Computed values

Q: What does r2SCAN give for O-vacancy defect near the interface of an amorphous Al<sub>2</sub>O<sub>3</sub> film on amorphous In<sub>3</sub>GaZn<sub>2</sub>O<sub>8</sub> (0.4 Å from interface 2 on the amorphous Al<sub>2</sub>O<sub>3</sub> side) (remark: one site in one model; shallow levels aren't counted; a nearby site is lower; a lower state of another sort isn't counted; includes a wider rearrangement of the stack; a lower structure may be missing)?
A: The equilibrium charge state over the entire bandgap of amorphous In<sub>3</sub>GaZn<sub>2</sub>O<sub>8</sub> is 2 e.